Simulation summary

crystal & symmetry & theory & result \\
\hline
Cu$_9$H$_2$O$_{20}$P$_4$ & P$\bar{1}$ & r²SCAN & B$_0$ 106 GPa \\
C$_{12}$H$_8$N$_2$O$_6$U & Cc & r2SCAN+rVV10 & formation energy from the elements -0.6 eV per atom \\
N$_2$NiS$_2$ & C2/m & r2SCAN+rVV10 & average volume per atom 18 Å^3/atom \\
Zr-V-Fe compound Zr$_2$V$_3$Fe & R$\bar{3}$m & r²SCAN & saturation magnetization 0.13 T; P(E$_F$) -35 % \\